AlGaIn₃Sb₅ (Pm) by r2SCAN+D3(BJ) (remark: doubtful: the gap is so narrow that the bands may be inverted) -> electron effective mass 0.02 m₀
Al2B4P5N (Cm) by PBEsol+D3 -> electron effective mass 0.38 m₀
ZnCdMg₂S₃O (Pm) by r2SCAN meta-GGA -> electron effective mass 0.26 m₀
NbTaAl₂O₈ (Cm) by r2SCAN meta-GGA -> electron effective mass 2.79 m₀
Zn₂BeS₃ (P3m1) by rSCAN (remark: doubtful) -> electron effective mass 0.24 m₀
Ga2SeS (C2/m), sheet, 1 layer by r2SCAN+D3(BJ) -> electron effective mass 0.20 m₀
NaLiTa2O6 (R3) by DFT (PBE) (remark: doubtful) -> electron effective mass 0.90 m₀
BiSnSbTe₄ (R3m), 2D form, 2-layer stack by DFT-LDA -> electron effective mass 0.10 m₀
GaIn₃Se₄ (Pm), 2D form, number of layers: 1 by PBE+D3(BJ) -> electron effective mass 0.18 m₀
Al₂GaInO₆ (Cm) by rSCAN -> electron effective mass 0.31 m₀
Pb₂SO (Pmc2₁) by r2SCAN meta-GGA -> electron effective mass 0.40 m₀
InScN₂ (Pmmn) by DFT (PBEsol) -> electron effective mass 0.81 m₀
MgCd2HgSe4 (Cm) by AM05 -> electron effective mass 0.08 m₀
4H-tin disulfide, 2D form, 3-layer stack by DFT-LDA -> electron effective mass 0.34 m₀
AlSe (C2/m) by rev-vdW-DF2 -> electron effective mass 0.42 m₀
CdZn₄MgO₆ (C2) by DFT (PBEsol) -> electron effective mass 0.14 m₀